Calculations on Ge on Al's site next to O on N's site in wurtzite AlN [P63mc] (charge -1, spin 1/2, about C1 symmetry, nucleus: Al with 4 N at 1.88 to 1.90 Å, 5.15 Å from the atom with the most spin) with r2SCAN on HSE06 geometries (remark: this charge is never the stable one; the isotropic part lacks core polarization) yield an isotropic ²⁷Al hyperfine coupling a of 16.9 MHz and an axial ²⁷Al hyperfine coupling b (A∥ = a + 2b) of 1.05 MHz.
With r2SCAN on HSE06 geometries, we obtain for a Cr dopant on an Al site in α-aluminum oxide [R-3c, #167] (charge +1, spin 1, about C1 symmetry, nucleus: Al with 6 O at 1.85 to 1.96 Å, 3.26 Å from the atom with the most spin, mean of 2 alike) (remark: the isotropic part lacks core polarization) an isotropic ²⁷Al hyperfine coupling a of 4.95 MHz and an axial ²⁷Al hyperfine coupling b (A∥ = a + 2b) of 0.83 MHz.